Calculated properties

LDA predicts that the (100) surface plane of SnSi2 (I-4m2) (4.1 Å thick hydrogen-passivated film) (remark: doubtful: it includes the strain energy of another functional's geometry) has a surface energy referenced to the bulk and molecular H2 of 0.106 J/m². PBE predicts that the (100) surface plane of ordered Ge0.25Si0.75 (P2/m) (6.4 Å thick hydrogen-passivated film) has a surface energy referenced to the bulk and molecular H2 of 0.185 J/m². PBEsol predicts that the (100) surface plane of SnSi2Ge3 (I-4m2) (8.2 Å thick hydrogen-passivated film) (remark: doubtful: it includes the strain energy of another functional's geometry) has a surface energy referenced to the bulk and molecular H2 of 0.282 J/m². PBEsol predicts that the (110) surface plane of diamond cubic Si (Fd-3m) (9.6 Å thick hydrogen-passivated film) has a surface energy referenced to the bulk and molecular H2 of 0.181 J/m². RPBE+D3 gives the (10-10) surface plane of 4H-SiC (P63mc) (8.0 Å thick hydrogen-passivated film) (remark: doubtful: it includes the strain energy of another functional's geometry) a surface energy referenced to the bulk and molecular H2 of 0.205 J/m². PBE predicts that the (100) surface plane of ordered Sn0.2Ge0.8 (C2/m) (18.2 Å thick hydrogen-passivated film) has a surface energy referenced to the bulk and molecular H2 of 0.393 J/m². PBEsol gives the (110) surface plane of zinc-blende Si0.5Ge0.5 (5.9 Å thick hydrogen-passivated film) a surface energy referenced to the bulk and molecular H2 of 0.255 J/m². PBEsol gives the (0001) surface of hexagonal-diamond Ge (P63/mmc) (10.1 Å film, hydrogen-capped) a surface energy referenced to the bulk and molecular H2 of 0.300 J/m². SevenNet-l3i5+D3(BJ) (machine-learned potential) predicts that the (001) surface plane of ordered Si0.5Sn0.5 (Pmma) (6.1 Å thick hydrogen-passivated film) has a surface energy referenced to the bulk and molecular H2 of 1.454 J/m². rev-vdW-DF2 gives the (11-20) surface plane of ordered Sn0.25Si0.25Ge0.5 (R3m) (6.3 Å thick hydrogen-passivated film) (remark: doubtful: it includes the strain energy of another functional's geometry) a surface energy referenced to the bulk and molecular H2 of 0.408 J/m². SCAN predicts that the (100) surface plane of Ge2Si (Pmn21) (7.8 Å thick hydrogen-passivated film) (remark: doubtful: it includes the strain energy of another functional's geometry) has a surface energy referenced to the bulk and molecular H2 of 0.283 J/m². WC predicts that the (110) surface of α-Sn (Fd-3m) (18.8 Å film, hydrogen-capped) has a surface energy referenced to the bulk and molecular H2 of 0.398 J/m². r2SCAN+D3(BJ)-ATM predicts that the (11-20) surface plane of SnGe4Si (P3m1) (6.2 Å thick hydrogen-passivated film) has a surface energy referenced to the bulk and molecular H2 of 0.326 J/m². SevenNet-0 (machine-learned potential) gives the (11-20) surface plane of Si3GeSn2 (P3m1) (6.2 Å thick hydrogen-passivated film) a surface energy referenced to the bulk and molecular H2 of 0.123 J/m². PW91 predicts that the (11-20) surface of GeSi5 (P3m1) (3.9 Å film, hydrogen-capped) (remark: doubtful: it includes the strain energy of another functional's geometry) has a surface energy referenced to the bulk and molecular H2 of 0.035 J/m². PET-MAD-S 1.6 (machine-learned potential) gives the (100) surface of SnGe2 (C2/m) (12.6 Å film, hydrogen-capped) a surface energy referenced to the bulk and molecular H2 of 0.524 J/m². r2SCAN+SOC gives the (11-20) surface plane of ordered Ge0.75Sn0.25 (P3m1) (8.3 Å thick hydrogen-passivated film) (remark: doubtful: it includes the strain energy of another functional's geometry) a surface energy referenced to the bulk and molecular H2 of 0.315 J/m². PBE predicts that the (111) surface of C (Fd-3m) (22.6 Å film, hydrogen-capped) has a surface energy referenced to the bulk and molecular H2 of -0.973 J/m². PBEsol predicts that the (010) surface plane of ordered Sn0.25Si0.75 (Fmm2) (4.8 Å thick hydrogen-passivated film) has a surface energy referenced to the bulk and molecular H2 of 0.307 J/m². LDA predicts that the (11-20) surface plane of ordered Si0.5Ge0.25Sn0.25 (P3m1) (4.1 Å thick hydrogen-passivated film) (remark: doubtful: it includes the strain energy of another functional's geometry) has a surface energy referenced to the bulk and molecular H2 of 0.084 J/m². PBEsol gives the (11-20) surface plane of ordered Sn0.5Ge0.25Si0.25 (R3m) (6.4 Å thick hydrogen-passivated film) a surface energy referenced to the bulk and molecular H2 of 0.365 J/m². PBEsol+D3(BJ) predicts that the (100) surface plane of Si5C (I-4m2) (5.4 Å thick hydrogen-passivated film) (remark: doubtful: it includes the strain energy of another functional's geometry) has a surface energy referenced to the bulk and molecular H2 of 0.020 J/m². LDA predicts that the (010) surface plane of SnSi5 (Imm2) (17.8 Å thick hydrogen-passivated film) (remark: doubtful: it includes the strain energy of another functional's geometry) has a surface energy referenced to the bulk and molecular H2 of 0.063 J/m². PET-OMAD-S (machine-learned potential) gives the (100) surface of Ge5Si (Imm2) (4.0 Å film, hydrogen-capped) a surface energy referenced to the bulk and molecular H2 of 0.280 J/m².